Calculated properties

- YSc4GaN6 in P2/m, monoclinic: DFT-r2SCAN smallest first-neighbour distance of nitrogen 2.212 Å, longest N bond length in the first coordination shell 2.367 Å